First-principles data

With DFT-r2SCAN, we obtain for HfZr4N5 in I4/m a net spin moment of 0.0 μB per atom.